Calculations on monoclinic CuPtFe (space group P21/m) with r2SCAN yield an electric field gradient V_zz at Pt of 3.81 ×10²¹ V/m² and a η of the EFG at Pt of 0.58.

Calculations on hexagonal AuY3C2 (space group P63/mmc) with r2SCAN yield an electric field gradient V_zz at Au of 8.99 ×10²¹ V/m², a η of the EFG at Au of 0.00, a size of the Au NMR quadrupolar coupling C_Q of 119 MHz and a highest NQR transition frequency for Au of 59.5 MHz.

With r2SCAN, we obtain for La2YPdPt2Sn3 (space group Amm2) an electric field gradient V_zz at Pt of 33.4 ×10²¹ V/m² and a η of the EFG at Pt of 0.10.

Calculations on PtGeBi (space group P213) with r2SCAN yield an electric field gradient V_zz at Pt of 4.66 ×10²¹ V/m² and a η of the EFG at Pt of 0.00.

With r2SCAN+rVV10, we obtain for orthorhombic Au2Y5Te2 (space group Cmce) an electric field gradient V_zz at Au of 8.81 ×10²¹ V/m², a η of the EFG at Au of 0.18, a size of the Au NMR quadrupolar coupling C_Q of 116 MHz, a highest NQR transition frequency for Au of 58.6 MHz and a η of the EFG at Te of 0.11.

With r2SCAN, we obtain for orthorhombic Al10Ir2Sr (space group Cmcm) an electric field gradient V_zz at Ir of 6.47 ×10²¹ V/m² and a η of the EFG at Ir of 0.58.

With r2SCAN, we obtain for monoclinic In5Ir2Mg4 (space group P2/m) an electric field gradient V_zz at Ir of -5.09 ×10²¹ V/m², a η of the EFG at Ir of 0.36, a size of the Ir NMR quadrupolar coupling C_Q of 100 MHz and a highest NQR transition frequency for Ir of 51.3 MHz.

Calculations on orthorhombic AuCaSi (space group Imm2) with r2SCAN yield an electric field gradient V_zz at Au of 45.4 ×10²¹ V/m², a η of the EFG at Au of 0.16, a size of the Au NMR quadrupolar coupling C_Q of 601 MHz and a highest NQR transition frequency for Au of 302 MHz.

Calculations on orthorhombic In4Pt2Gd5 (space group Pbam) with r2SCAN yield an electric field gradient V_zz at Pt of 37.0 ×10²¹ V/m² and a η of the EFG at Pt of 0.45.

Calculations on monoclinic Ni5HgBr12 (space group C2/m) with r2SCAN+U+rVV10 yield an electric field gradient V_zz at Hg of 2.66 ×10²¹ V/m², a η of the EFG at Hg of 0.00, a size of the Hg NMR quadrupolar coupling C_Q of 24.9 MHz and a highest NQR transition frequency for Hg of 12.5 MHz.

Calculations on CuAuSe4 (space group P21/m) with r2SCAN yield an electric field gradient V_zz at Au of 23.1 ×10²¹ V/m² and a η of the EFG at Au of 0.12.

With r2SCAN, we obtain for orthorhombic OsPa2Si2 (space group Immm) an electric field gradient V_zz at Os of 9.91 ×10²¹ V/m², a η of the EFG at Os of 0.48, a size of the Os NMR quadrupolar coupling C_Q of 206 MHz and a highest NQR transition frequency for Os of 107 MHz.